DFT results

formula & space group & theory & remark & magnetic moment [μB per atom] \\
\hline
Al$_{4}$Zn$_{3}$CaLi & P4/mmm & DFT-PBEsol & - & 0.00 \\
Ba$_{2}$Li$_{2}$GeSbS$_{2}$ & P-4m2 & vdW-DF3-opt2 & - & 0.00 \\
GaMnY & Imma & DFT-r2SCAN & - & 0.00 \\
Cd$_{2}$SrSb$_{2}$ & P-3m1 & r2SCAN+rVV10 & - & 0.00 \\
PoO$_{2}$ & P6$_{3}$/mmc & DFT-r2SCAN & the magnetic order is undecided & 0.06 \\
Hf$_{2}$YN & P6$_{3}$/mmc & DFT-r2SCAN & the magnetic order is undecided & 0.31 \\
W$_{2}$OsTe$_{4}$ & P-1 & DFT-r2SCAN & - & 0.00 \\
NbF3 & Pm-3m & DFT-r2SCAN & - & 0.50 \\